| compound | space group | case | theory | remark | result |
|---|---|---|---|---|---|
| cubic Ta (elemental tantalum) | #229 | under [111] uniaxial tensile stress | r2SCAN | the structure may change to another form before the highest stress; past the first instability in r2SCAN | [1-10] lateral strain at a longitudinal tensile strain of 22.5% -6.2 %; [1-10] lateral strain at a longitudinal tensile strain of 25% -6.6 %; [1-10] lateral strain at a longitudinal tensile strain of 27.5% -7.0 %; [1-10] lateral strain at a longitudinal tensile strain of 30% -7.4 %; [1-10] lateral strain at a longitudinal tensile strain of 32.5% -7.8 %; [1-10] lateral strain at a longitudinal tensile strain of 35% -8.3 % |
| cubic Cu (copper) | #225 | compressive loading in the [110] direction, uniaxial stress state | r2SCAN | - | lateral strain ε_lat normal to the plane containing the load axis and [001] at 0.8% longitudinal compressive strain -0.1 %; lateral strain ε_lat normal to the plane containing the load axis and [001] at 2% longitudinal compressive strain -0.3 %; lateral strain ε_lat normal to the plane containing the load axis and [001] at 4% longitudinal compressive strain -0.4 %; lateral strain ε_lat normal to the plane containing the load axis and [001] at 6% longitudinal compressive strain -0.6 % |